{"compound": "AlN", "system": "B_Al-v_N complex, charge 0, spin 1/2, about Cs symmetry, nucleus: Al with 3 N at 1.90 to 1.92 Å, 3.34 Å from the atom with the most spin, mean of 2 alike", "method": "HSE06 hybrid DFT", "remark": "the isotropic part lacks core polarization", "smallest-magnitude principal component of A(²⁷Al) [MHz]": 0.91, "principal ²⁷Al hyperfine coupling of second-largest magnitude [MHz]": 2.66, "largest-magnitude principal component of A(²⁷Al) [MHz]": 10.5}